Simulation summary

According to PBEsol, tetragonal In2Ga2BSb5 [I-4m2, #119] has a mean atomic volume of 28.4 Å³ per atom. According to r²SCAN, Na2HgS2 [I4/mmm] has a mean atomic volume of 25.8 Å³ per atom. According to PET-OMAD-S (machine-learned potential), tetragonal In2AlP2As [I-4m2, #119] (at 1 GPa) has a mean atomic volume of 24.1 Å³ per atom. At the PET-OMAD-S (machine-learned potential) level, zinc blende beryllium selenide shows a mean atomic volume of 16.9 Å³ per atom.